DFT results

1. SnZnCa (F-43m), neutral tin vacancy (V(Sn)), 24-atom host supercell, chemical potentials taken from the elemental phases: DFT-PBEsol defect formation enthalpy ΔHf 2.79 eV
2. Ni2Ti4P3 (Amm2), neutral titanium vacancy (V(Ti)) (site 3 of 3), 36-atom host supercell, chemical potentials taken from the elemental phases: DFT (LDA) (remark: doubtful: it includes the strain energy of another functional's geometry) defect formation enthalpy ΔHf 3.18 eV
3. Rh5TiAs (P4/mmm), neutral rhodium antisite on the titanium site (Rh(Ti)), 28-atom host supercell, chemical potentials taken from the elemental phases: DFT (r2SCAN) defect formation enthalpy ΔHf 3.29 eV
4. willemite-II Si3N4, neutral hydrogen interstitial (H(i)), 28-atom supercell, N-rich conditions: DFT-PBEsol defect formation enthalpy ΔHf 2.85 eV
5. Al2Ga8Zn (P4/mmm), neutral aluminum vacancy (V(Al)), 33-atom host supercell, chemical potentials taken from the elemental phases: PET-MAD-S 1.6 (machine-learned potential) defect formation enthalpy ΔHf -0.12 eV
6. Cu3Zr5 (P4/mmm), neutral zirconium vacancy (V(Zr)) (site 3 of 3), 32-atom supercell, Cu-rich conditions: hybrid DFT (HSE06) (remark: doubtful: it includes the strain energy of another functional's geometry) defect formation enthalpy ΔHf 3.16 eV
7. Ni4Ti5P4 (P-1), neutral titanium vacancy (V(Ti)) (11-fold site), 26-atom host supercell, chemical potentials taken from the elemental phases: DFT-PBEsol (remark: doubtful: it relaxed to a cell whose proportions differ from the given one's by over 8%) defect formation enthalpy ΔHf 3.46 eV
8. InCoMn2 (F-43m), neutral manganese vacancy (V(Mn)) (next to 4 Co and 4 Mn), 32-atom host supercell, chemical potentials taken from the elemental phases: PET-OMat-S (machine-learned potential) defect formation enthalpy ΔHf 1.45 eV
9. Sn3CdPb3Te7 (P1), neutral tellurium antisite on the lead site (Te(Pb)) (site 2 of 3), 28-atom host supercell, chemical potentials taken from the elemental phases: DFT-PBEsol defect formation enthalpy ΔHf 1.37 eV
10. Rh6SrSbAs3 (P-6m2), neutral rhodium vacancy (V(Rh)) (11-fold site), 33-atom host supercell, chemical potentials taken from the elemental phases: DFT-PBEsol defect formation enthalpy ΔHf 0.99 eV
11. CuS2 (R-3m), neutral S-on-Cu antisite, 24-atom cell, Cu-rich: DFT (r2SCAN) defect formation enthalpy ΔHf 3.10 eV
12. Al7As5Sb2 (I-4m2), neutral Sb vacancy, 28-atom cell, from the pure elements: DFT-PBEsol defect formation enthalpy ΔHf 3.10 eV
13. Pd4LaP2 (P4_2/mnm), neutral palladium interstitial (Pd(i)), 28-atom host supercell, chemical potentials taken from the elemental phases: hybrid DFT (HSE06) (remark: doubtful: it includes the strain energy of another functional's geometry) defect formation enthalpy ΔHf 1.72 eV
14. Mo5Ta3 (Cmmm), neutral molybdenum antisite on the tantalum site (Mo(Ta)) (site 1 of 2), 32-atom supercell, Mo-rich conditions: DFT-PBEsol defect formation enthalpy ΔHf -0.09 eV
15. GaZn3Ag12 (P4/mmm), neutral carbon interstitial (C(i)), 32-atom host supercell, chemical potentials taken from the elemental phases: GAM (remark: doubtful: it includes the strain energy of another functional's geometry) defect formation enthalpy ΔHf 4.73 eV
16. Sc2HfN3 (P-3m1), neutral Sc vacancy, 24-atom cell, from the pure elements: DFT-PBEsol defect formation enthalpy ΔHf 5.55 eV
17. CuRh9Ti2 (P4/mmm), neutral titanium vacancy (V(Ti)), 48-atom host supercell, chemical potentials taken from the elemental phases: PET-OMAD-S (machine-learned potential) defect formation enthalpy ΔHf 4.80 eV
18. Ga2CuIr2MnTi2 (P-4m2), neutral iridium antisite on the copper site (Ir(Cu)), 32-atom host supercell, chemical potentials taken from the elemental phases: hybrid DFT (HSE06) (remark: doubtful: it includes the strain energy of another functional's geometry) defect formation enthalpy ΔHf -1.28 eV
19. scheelite-type VYO4, neutral oxygen interstitial (O(i)), 24-atom host supercell, chemical potentials taken from the elemental phases: DFT-PBEsol defect formation enthalpy ΔHf 1.65 eV
20. ZnWNb6 (I4/mmm), neutral tungsten antisite on the zinc site (W(Zn)), 32-atom host supercell, chemical potentials taken from the elemental phases: PET-OMat-S (machine-learned potential) defect formation enthalpy ΔHf -0.52 eV
21. Ge4Si3 (I-4m2), neutral hydrogen interstitial (H(i)), 28-atom supercell, Si-rich conditions: hybrid DFT (HSE06) (remark: doubtful: it includes the strain energy of another functional's geometry) defect formation enthalpy ΔHf 1.82 eV
22. Sc2La5Mg (I4mm), neutral magnesium interstitial (Mg(i)), 32-atom host supercell, chemical potentials taken from the elemental phases: DFT-PBEsol defect formation enthalpy ΔHf 1.32 eV
23. Al3InAs2Sb2 (R3m), neutral antimony antisite on the indium site (Sb(In)), 32-atom host supercell, chemical potentials taken from the elemental phases: DFT (r2SCAN) defect formation enthalpy ΔHf 2.24 eV
24. InHBr (C2/m), neutral indium interstitial (In(i)), 36-atom host supercell, chemical potentials taken from the elemental phases: DFT-PBEsol defect formation enthalpy ΔHf 1.08 eV